DFT results

Calculations on Mn2CoAl (F-43m) (-1.5% biaxial strain in the (110) plane) with r2SCAN yield a density ρ of 6.438 g/cm^3, a mean distance to the closest neighbouring atom of 2.514 Å, a minimum first-shell distance around Al of 2.510 Å, a distance from Al to its farthest first-shell neighbor of 2.571 Å and a (110) out-of-plane strain of 1.032 %.
With r2SCAN, we obtain for Mg5Pd4Co (P4/mmm) a density ρ of 6.637 g/cm^3, a mean distance to the closest neighbouring atom of 2.689 Å, a lattice constant a of 3.143 Å, a cell length c of 15.36 Å and a Co-site bond length averaged over the 8 nearest neighbours of 2.630 Å.
With r2SCAN, we obtain for YLu2Cu3 (P4/mmm) a density ρ of 8.870 g/cm^3, a mean distance to the closest neighbouring atom of 2.922 Å, a lattice constant a of 3.405 Å, a cell length c of 10.16 Å and a Cu-site bond length averaged over the 14 nearest neighbours of 3.140 Å.
Calculations on rhombohedral PTlF6 (R-3, no. 148) with PBEsol yield a density ρ of 3.398 g/cm^3, a mean distance to the closest neighbouring atom of 1.773 Å, a lattice constant a of 6.222 Å, a cell length c of 15.27 Å and a P-site bond length averaged over the 6 nearest neighbours of 1.630 Å. As measured, PTlF6 (phase not stated) has a density of 4.6 g/cm³ (298 K).